Simulation summary

- TiTaWMo (F-43m), neutral Mo-on-W antisite, 32-atom cell: r2SCAN average outward displacement of the defect's nearest neighbors -0.008 Å, maximum host-atom displacement Δr_max 0.013 Å
- GaAlBAs₃ (100) surface (Imm2, orthorhombic), 5.6 Å film: r2SCAN+D3(BJ) (remark: doubtful) electron work function 5.11 eV
- Ba₂ThCu₂S₅ (010) surface (C2/m, monoclinic), 8.1 Å film: HSE06 E_vac − E_VBM 4.65 eV
- Y₂Sc₂O (P4/mmm, tetragonal), neutral Sc vacancy (12-fold site), 30-atom cell: r2SCAN near-Fermi-level density of states (DOS, window half-width ≈ 0.4 eV) 1.090 states/eV per atom
- KRhSe₂ (11-20) surface (P-3m1, trigonal), 9.6 Å film: HSE06 E_vac − E_CBM 3.11 eV
- Mg₁₄AlSn (P312, trigonal): HSEsol near-Fermi-level density of states (DOS, window half-width ≈ 0.4 eV) 0.389 states/eV per atom
- LaCuGa (P31m, trigonal), Mg incorporated on the Cu sublattice (next to 3 Ga and 6 La), 1 in 18: MACE-MPA-0 (machine-learned potential) substitution energy 0.74 eV
- WPd5Pt3 (Imm2): EAM (force field) cell volume per atom 15.1 Å^3/atom
- Ag4Cu3 (C2/m): MACE-MPA-0 (machine-learned potential) cell volume per atom 15.5 Å^3/atom
- NbIr₃AlSi (I4/mmm, tetragonal): r2SCAN cell volume per atom 14.0 Å^3/atom
- SrAu2Zn2 (I4/mmm): HSE06 C33 92.65 GPa, C44 21.41 GPa, Poisson's ratio (Hill) 0.385
- Heusler TiCo2Al (Fm-3m), (110) surface, 6.1 Å film: PBEsol surface energy 2.42 J/m2
- FeCoHfSi2 (I-4m2), (100) surface, 7.5 Å film: r2SCAN ⟨dNN⟩ 2.322 Å, film thickness measured between the outermost atomic centers 5.910 Å, closest atom–atom distance 2.166 Å
- CdPb₃S₄ (Pm-3m, cubic): rev-vdW-DF2 cell volume per atom 25.1 Å^3/atom
- Ti₂RhCuAl₈ (P4/mmm, tetragonal), Si incorporated on the Al sublattice (next to 5 Al, 2 Rh and 2 Ti), 1 in 16: PBEsol substitution energy -0.46 eV
- Cs₂TeCl₄I₂ (101) surface (I4/mmm, tetragonal), 18.8 Å film: HISS+SOC calculated direct band gap 2.660 eV
- TaAu₅ (110) surface (P4/mmm, tetragonal), 6.2 Å film: r2SCAN+SOC calculated electronic band gap 0.00 eV
- Cs3Rb2I5 (C2/m), (100) surface, 7.6 Å film: GW (G0W0 from r2SCAN) (remark: doubtful) calculated electronic band gap 5.68 eV
- Hf4CuGa (P4/mcc), (101) surface, 4.0 Å film: PBEsol electron work function 3.82 eV
- ZrS (zirconium monosulfide) (P4/nmm, tetragonal), Cl incorporated on the S sublattice, 1 in 16: LDA near-Fermi-level density of states (DOS, window half-width ≈ 0.4 eV) 0.610 states/eV per atom
- Al₈PAs₅Sb₂ (Pm, monoclinic), neutral Al vacancy (site 7 of 8), 64-atom cell: mTASK (remark: doubtful: the moment doesn't fit the electron count, so bands are partly filled on this k-mesh) total spin moment per cell 2 μB, largest atomic spin magnetic moment 0.350 μB
- MgAu₆Zn₅ (C2/m, monoclinic), neutral N interstitial, 24-atom cell, from the pure elements: r2SCAN E_f 2.02 eV
- La₂Pd₄As₃P (P-4m2, tetragonal), neutral Pd vacancy (site 2 of 3), 40-atom cell, from the pure elements: optB88-vdW (remark: doubtful: it includes the strain energy of another functional's geometry) E_f 0.87 eV
- Sc₂HfPd₃Ge₃ (010) surface (Amm2, orthorhombic), 17.4 Å film: r2SCAN+D3(BJ) electron work function 3.51 eV
- V6Ga2C, (101) film, about 9 Å thick (on the ordered crystal's own axes), with Nb for the outermost V: HSE06 calculated electronic band gap 0.00 eV
- Sc₁₀Sb₃As₃ (P-62m, hexagonal), Sn incorporated on the As sublattice, 1 in 6: r2SCAN a 8.230 Å, lattice constant c 5.855 Å, average distance from the impurity site to the 11 nearest atoms 3.092 Å, relative change in mean atomic volume 1.551 %
- PdZn₃ (C2/m, monoclinic), neutral N interstitial, 32-atom cell: HSE06 near-Fermi-level density of states (DOS, window half-width ≈ 0.4 eV) 0.223 states/eV per atom
- In₄Ga₃As₃Sb₄ (P1, triclinic), Se incorporated on the As sublattice (next to 4 In), 1 in 6: HSE06 (remark: doubtful: it includes the strain energy of another functional's geometry) substitution energy 0.17 eV
- Y₆C₂NTe₃ (C2/m, monoclinic): r2SCAN+SOC near-Fermi-level density of states (DOS, window half-width ≈ 0.4 eV) 0.244 states/eV per atom
- Mg2Y3Ag (P4/mmm): HSE06 (remark: doubtful: it includes the strain energy of another functional's geometry) formation energy -0.21 eV atom⁻¹
- Pb2SnSTe2 (P3m1), (11-20) surface, 11.0 Å film: MS1 (remark: doubtful: it includes the strain energy of another functional's geometry) surface energy 0.28 J/m2
- Mn2Sn3O8 (C2/m), (100) surface, 10.0 Å film: HSE12s calculated electronic band gap 2.98 eV